First-principles data

According to r2SCAN+rVV10, Sr<sub>2</sub>NAt (R-3m, no. 166) has an in-plane (ab) electron effective mass of 0.26 m₀ and a c-axis electron effective mass of 0.18 m₀. According to r²SCAN, Ba<sub>4</sub>SrSn<sub>5</sub>O<sub>15</sub> (R-3m, no. 166) has a number of electrons in occupied 2p states per O atom of 5.2 and a barycentre of the filled part of the O 2p band referenced to the valence band edge E<sub>v</sub> of -1.74 eV. At the r²SCAN level, Mg<sub>5</sub>ZnO<sub>6</sub> (C2/m, no. 12) shows a C<sub>11</sub> of 347 GPa, a C<sub>12</sub> of 90.7 GPa, a C<sub>13</sub> of 74.0 GPa, a C<sub>22</sub> of 349 GPa, a C<sub>23</sub> of 73.8 GPa and a C<sub>33</sub> of 364 GPa. According to r²SCAN, MgCu<sub>9</sub>Sb<sub>2</sub> (R-3m, no. 166) has a V/N of 14.6 Å³ per atom. At the r²SCAN level, Hf<sub>2</sub>AuZn (P4/mmm, no. 123) shows a reflectance at 450 nm of 41 %, a reflectance at 550 nm of 45 %, a reflectance at 633 nm of 51 % and a reflectance at 650 nm of 52 %. According to HSE06, monoclinic K3CeBi2Te6 (C2/m) has a theoretical E<sub>g</sub> (direct) of 2.57 eV. At the r2SCAN+rVV10 level, C<sub>4</sub>H<sub>3</sub>BrO<sub>4</sub> (P-1, no. 2) shows a theoretical E<sub>g</sub> (direct) of 3.01 eV. At the r²SCAN level, Na<sub>2</sub>CuMgCl<sub>5</sub> (Cmc2<sub>1</sub>, no. 36) shows a r2SCAN gap without SOC of 2.58 eV.